First-principles data

formula	system	theory	remark	log10 of the relative uptake rate on Mo(110) versus AlN at 150 °C	log10 of the relative uptake rate on Mo(110) versus AlN at 250 °C	log10 of the relative uptake rate on Mo(110) versus AlN at 350 °C
bare Mo(110) versus AlN(0001), with NH2 on three in four of the top Al atoms and NH3 on the rest	initial uptake of Mo(C6H6)2 with no inhibitor, precursor at 10 Pa	transition-state theory on r2SCAN+rVV10 (no better than guessing on published processes)	this method missed its lab check on sticking probabilities; first steps on ideal surfaces, not a film's selectivity; this approach missed its lab check on selectivity; uptake on AlN is rough; uptake on Mo(110) may be too high	25.1	21.1	18.4